Computed values

crystal	symmetry	theory	result
C12H17AlK4O18	P-1	r2SCAN+rVV10	energy above the ground-state hull 90 meV atom⁻¹; energy of cohesion 4.82 eV atom⁻¹; density 2.02 g cm⁻³
Hf2Pt3Ag	P4mm	r2SCAN	volume-normalized absorption cross section of a small nanosphere in water (400–700 nm) 9.2 μm²/μm³; volume-normalized absorption cross section of a small nanosphere in water (700–1350 nm) 8.7 μm²/μm³
C14H20N2S2	P21/c	r2SCAN+rVV10	hole effective mass along [001] 3.6 m_0; hole effective mass along b 4.2 m_0
Re2N	P63/mmc	r2SCAN	real part of the dielectric function at 633 nm 9.2; imaginary permittivity ε″ at 633 nm 24
TaNb14Rh	Cmmm	r2SCAN	Fermi-level DOS projected onto Ta 5d orbitals (per eV per Ta atom) 1.14; Fermi-level DOS projected onto Nb 4d orbitals (per eV per Nb atom) 1.02; Fermi-level DOS projected onto Rh 4d orbitals (per eV per Rh atom) 0.41
CuCoCr4S8	F-43m	r2SCAN	magnetisation μ0M 0.40 T; spin polarisation P(EF) 76 %
K6MoP4	P63mc	HSE06	computed band gap Eg 1.50 eV
Ca2ScTaO6	P21/m	HSE06	computed band gap Eg 5.01 eV
Cs2RbIF6	P-1	r2SCAN	nearest-neighbour bond length d(I–F) 2.03 Å; nearest-neighbour bond length d(Rb–F) 2.74 Å; nearest-neighbour bond length d(Cs–F) 2.94 Å
La2NiAl7Ge4	P-421m	r2SCAN	La 5d orbital occupancy per atom 2.2; occupied La 5d band center relative to the Fermi level -2.89 eV; La 4f orbital occupancy per atom 0.2; occupied La 4f band center relative to the Fermi level -1.74 eV; Ni 3d orbital occupancy per atom 8.9; occupied Ni 3d band center relative to the Fermi level -2.78 eV
Ba6PI3Br2	C2/m	r2SCAN+rVV10	E_f -1.73 eV atom⁻¹
Y3Mg9Pd2	Immm	r2SCAN	electric field gradient Vzz at Pd 6.92 ×10²¹ V/m²; palladium electric field gradient (EFG) asymmetry parameter 0.83; Pd quadrupolar coupling magnitude 110 MHz; maximum palladium nuclear quadrupole resonance (NQR) frequency 30.1 MHz
Ti2NiPt2CuAl2	P-4m2	r2SCAN	Ni quadrupolar coupling magnitude 9.17 MHz; maximum nickel nuclear quadrupole resonance (NQR) frequency 4.59 MHz; electric field gradient Vzz at Cu -0.79 ×10²¹ V/m²; copper electric field gradient (EFG) asymmetry parameter 0.00; Cu quadrupolar coupling magnitude 4.21 MHz; maximum copper nuclear quadrupole resonance (NQR) frequency 2.11 MHz
RbCrVI6	P312	r2SCAN+U+rVV10	site-averaged Cr spin moment (incl. induced contributions) 3 Bohr magnetons; site-averaged V spin moment (incl. induced contributions) 3 Bohr magnetons
Mg2Pd5In	Pbam	r2SCAN	Fermi-level DOS projected onto Pd 4d orbitals (per eV per Pd atom) 0.12; Fermi-level DOS projected onto In 5s orbitals (per eV per In atom) 0.041; Fermi-level DOS projected onto In 5p orbitals (per eV per In atom) 0.39
CsNaMgTe2	C2/m	r2SCAN+rVV10	electric field gradient Vzz at Cs -4.72 ×10²¹ V/m²; cesium electric field gradient (EFG) asymmetry parameter 0.71; Cs quadrupolar coupling magnitude 0.391 MHz; maximum cesium nuclear quadrupole resonance (NQR) frequency 0.079 MHz; electric field gradient Vzz at Na -0.22 ×10²¹ V/m²; sodium electric field gradient (EFG) asymmetry parameter 0.43